DFT results

1. Ca1 O6 Sr1 Ti2 in P4mm, tetragonal: PBEsol theoretical density 4.550 g/cc, average nearest-neighbor distance 2.033 Å, length of lattice vector a 3.860 Å, length of lattice vector c 7.823 Å, average nearest-neighbor distance at the 8-coordinate Sr site 2.692 Å